Task: estimate the BEEF-vdW result for monoclinic BiAgCuO3 (space group Pc, #7) (remark: doubtful: it includes the strain energy of another functional's geometry).
Answer: energy of mixing from Ag2BiO3 and Cu2BiO3 in the Pc structure 21.96 meV/atom

Task: estimate the r2SCAN meta-GGA result for monoclinic Bi2Ag3CuO6 (space group Pc, #7) (remark: doubtful: the cell and its end members may not have kept one structure).
Answer: energy of mixing from Ag2BiO3 and Cu2BiO3 in the Pc structure 10.65 meV/atom